DFT results

- the aqueous reaction H2O + Ta(O)(OH)2(OTa(O)(OH)2) → Ta(O)(OH)3 + Ta(O)(OH)3, undissociated molecules at 1 mol/L in pure water, no explicit solvent: ωB97M-V/SMD//B3LYP-D4 (remark: checked against only a few measurements) change in Gibbs energy on reaction at 25 °C 5.1 kJ/mol, change in electronic energy on reaction 28.0 kJ/mol
- dissociation of adsorbed SiF into adsorbed F and Si on the Si-terminated PtSi(011) surface (lattice parameters b < a < c): harmonic transition-state theory on RPBE//rev-vdW-DF2 log10 kf(200 °C) in s⁻¹ 3.7, log10 kf(300 °C) in s⁻¹ 5.3, log10 kf(400 °C) in s⁻¹ 6.4, log10 of the reverse reaction rate per site in s⁻¹ at unit coverages and 300 °C 1.8
- Cu2La in P6/mmm, No. 191: PBEsol + Boltzmann transport (remark: the same calculation in r2SCAN missed its lab check) electron-phonon resistivity at 673 K along [100] 35.8 micro-ohm cm, c-axis phonon-limited resistivity at 673 K 61.4 micro-ohm cm, phonon-limited electrical resistivity at 673 K, averaged over directions 41.6 micro-ohm cm
- zinc-blende Si0.5Ge0.5, v_Si, an ordered alloy, charge -3, spin 1/2, about C2v symmetry, nucleus: Si with 4 Ge at 2.40 to 2.42 Å, 6.32 Å from the atom with the most spin, mean of 2 alike: HSE06 hybrid DFT (remark: the isotropic part lacks core polarization) weakest principal silicon-29 hyperfine coupling -9.18 MHz, intermediate-magnitude principal value of the ²⁹Si hyperfine tensor -9.52 MHz, largest-magnitude principal value of the ²⁹Si hyperfine tensor -15.9 MHz
- gas-phase reaction GaH3 + H2O → GaH2(OH) + H2: transition-state theory on r2SCAN-D4//PBE0-D3(BJ) (remark: not checked against measurements; the barrier from the reactants' complex may be much higher) decadic logarithm of the rate per molecule (s⁻¹) at T = 200 °C with 100 Pa of the co-reactant 0.7, decadic logarithm of the rate per molecule (s⁻¹) at T = 300 °C with 100 Pa of the co-reactant 1.2, decadic logarithm of the rate per molecule (s⁻¹) at T = 400 °C with 100 Pa of the co-reactant 1.6
- the gas-phase reaction P(iPr)3 → P(iPr)2 + iPr: ωB97M-V//PBE0-D3(BJ) ΔH_diss(298 K) of the bond 279.0 kJ/mol, Gibbs free energy change of the reaction at 298 K and 1 bar 216 kJ/mol, Gibbs free energy change of the reaction at 500 K and 1 bar 174 kJ/mol, Gibbs free energy change of the reaction at 700 K and 1 bar 132 kJ/mol
- tetragonal (P42/nmc) ZrO2 co-doped with 6.25 at.% Al and 6.25 at.% Ta (cation basis), +2% biaxial strain relative to the polar phase's (001) plane, lowest-energy orientation for this phase, one Zr28Al2Ta2O64 SQS cell: r2SCAN+rVV10 (remark: this method missed its lab check; the tetragonal cell is distorted, and is tetragonal only on average) εr^S (static, mean) 29.2, static ε^S33 in the film frame, with the fourfold axis in the film plane 33.8, smallest principal static relative permittivity, strain-clamped 17.9, intermediate principal static dielectric constant at constant strain 33.5, highest principal component of the static clamped-strain permittivity 36.2
- 2H-WS2, C_i: DD-RSH-CAM (remark: a lower state may be missing; this method missed its lab check on levels) zero-phonon line (ZPL) for electron capture at q = 0 0.90 eV, Franck–Condon shift for electron capture at charge 0 0.49 eV, mean phonon energy of the q → q − 1 electron-capture transition with q = 0 28 meV, lower bound on the Huang–Rhys factor S for electron capture in charge state 0 17.8, classical ΔEb for nonradiative electron capture at charge 0 0.09 eV, emission maximum assuming radiative electron capture by a center of charge 0 0.41 eV